## copper nickel oxide CuNiO$_{2}$ (P6$_{3}$/mmc, no. 194)
r2SCAN+U results
net moment: 0.25 μB per atom